Computed values

According to DFT (r2SCAN), an ultrathin sheet of SnSe (+1% biaxial strain in its plane) (remark: doubtful: it relaxed to a cell whose proportions differ from the given one's by over 8%) has an electron effective mass m* of 0.22 m_e.

According to DFT (PBE), Rb2Pd3Te4 in Fddd has an electron effective mass m* of 0.57 m_e.

According to DFT (PBE), PbPtBr6 in R-3m has an electron effective mass m* of 0.52 m_e.

According to DFT (PBEsol), BaPbSn2O6 in Amm2 (+0.5% biaxial strain in the (001) plane) has an electron effective mass m* of 0.23 m_e.

At the PBE+U level, Ba2ZrTiO6 in P4/mmm (at 4 GPa) shows an electron effective mass m* of 0.61 m_e.

According to DFT (PBEsol), CSn3O8 in R3m has an electron effective mass m* of 0.34 m_e.

According to DFT (r2SCAN), PbTe in P6_3/mmc (remark: doubtful) has an electron effective mass m* of 1.09 m_e. In the lab, PbTe (halite, Fm-3m) shows an electron mass of 0.21 m_e (density-of-states).

According to r2SCAN+D3(BJ), HfZrTi2O8 in C2/m has an electron effective mass m* of 1.27 m_e.